Computed values

bare W(110), surface W atom (bonded to 10 W, and to 2 C of the adsorbate; level with the adsorbate-free surface's top heavy atom) beside intact adsorbed (2,4-dimethylpentadienyl)(ethylcyclopentadienyl)ruthenium, coverage 0.88 per nm² by r²SCAN ΔSCF on r²SCAN+rVV10 geometries (remark: its lab check passed, but had no case like this; partly dissociated, with a bond stretched by over 18%) => core-level W 4f7/2 binding energy (from the Fermi level, calibrated to one measured line) 31.05 eV, core-level W 4f7/2 binding-energy shift (relative to the substrate's own line) -0.34 eV, initial-state part of the W 4f7/2 shift (relative to the substrate's own line) -0.29 eV, final-state (screening) part of the W 4f7/2 shift (relative to the substrate's own line) -0.05 eV
Mo(110), with half a layer of O in threefold hollows (2×1), W atom (bonded to 5 Cl, and to O of the surface) of intact adsorbed WCl5, coverage 0.89 per nm² by PBEsol ΔSCF on r²SCAN+rVV10 geometries (remark: its lab check passed, but had no case like this; partly dissociated, with a bond stretched by over 18%; its calibration, in a metal, may not carry over; at best metastable, as a reacted form is lower; about the mean of a spin-split line; may include a change of magnetic state; less sure for a transition metal in a compound) => core-level W 4f7/2 binding energy (from the Fermi level, calibrated to one measured line) 32.48 eV
adsorbate-free Cu(111), W atom (in C4O4W; bonded to 4 C, and to 4 Cu of the surface) of the adsorbed product of the step W(CO)5* → W(CO)4* + CO* (earlier: W(CO)6 dissociates at its bond to CO), coverage 1.14 per nm² by PBEsol ΔSCF on r²SCAN+rVV10 geometries (remark: its lab check passed, but had no case like this; its calibration, in a metal, may not carry over; the product may have lower forms; less sure for a transition metal in a compound) => core-level W 4f7/2 binding energy (from the Fermi level, calibrated to one measured line) 30.76 eV
bare Pt(111), W atom (in F5W; bonded to 5 F, and to Pt of the surface) of the adsorbed product of the step WF6 → WF5* + F*, coverage 0.94 per nm² by RPBE ΔSCF on r²SCAN+rVV10 geometries (remark: its lab check passed, but had no case like this; the program warned about the relaxation's electronic state; its calibration, in a metal, may not carry over; the product may have lower forms; less sure for a transition metal in a compound) => core-level W 4f7/2 binding energy (from the Fermi level, calibrated to one measured line) 34.45 eV